Calculated properties

Task: estimate the PBEsol result for the coincidence interface of RhAl(110) with O-terminated α-quartz SiO2(0001) (commensurate 10:6 interface supercell, rotated 0°, SiO₂ strained 0.9%/-1.1%) (remark: not checked against measurements; an idealized interface; a lower structure may exist; the partner has distorted; the bare oxygen-rich face may have a lower form).
Answer: work of cleaving inside the RhAl, leaving its interfacial layer attached 4.29 J/m²